TASK predicts that a Ge vacancy with added 3 H near the interface of pseudomorphic Si0.5Ge0.5 on Si(001) (Si<sub>0.5</sub>Ge<sub>0.5</sub> side of interface 1, d = 3.5 Å) (remark: one site in one model; shallow levels aren't counted) has a preferred charge state in the p-type limit (Fermi level at the Si<sub>0.5</sub>Ge<sub>0.5</sub> VBM) of 0.00 e and a q(E<sub>F</sub> = E<sub>CBM</sub>), Si<sub>0.5</sub>Ge<sub>0.5</sub> of -1 e.